Calculated properties

At the r2SCAN+rVV10 level, a slab model of the monoclinic HfO2 (001) surface (P21/c, free-standing, 6 cation layers) (2×1 cell, bare, doped with 1 N for O and 1 F for O per 53 Å² cell, dopants in the middle layers) (remark: not checked against measurements) shows an average number of cations coordinated to F of 3, an avg. bond length (F) of 2.220 Å, an avg. F partial charge (Bader) of -0.80 e, an average number of cations coordinated to N of 4, an avg. bond length (N) of 2.120 Å and an avg. N partial charge (Bader) of -1.68 e.